LDA on PBEsol geometries predicts that randomly placed interstitial C atoms in NiAl in Pm-3m (6.1 per 100 lattice sites, begun on the site that a learned potential chose) (remark: the interstitials may not be on their most stable site; many interstitials left their starting site) has an energy change per interstitial when started instead from the DFT-search site of -0.03 eV.